First-principles data

| formula | symmetry | theory | formation enthalpy [eV/atom] |
|---|---|---|---|
| intermetallic Pt2NiAl | P4/mmm | optPBE-vdW | -0.66 |
| tungsten tantalum carbide (WTa3C4) | Amm2 | PBEsol | 0.08 |
| intermetallic HfRhCuSn | F-43m | SevenNet-0 (machine-learned potential) | -0.50 |
| scandium sodium selenide (ScNaSe2) | R3m | optB88-vdW | -1.58 |